Calculated properties

PBEsol predicts that V₃B₂ in P4/mbm, no. 127 has a density of states within about 0.4 eV of the Fermi level of 0.395 states/eV per atom.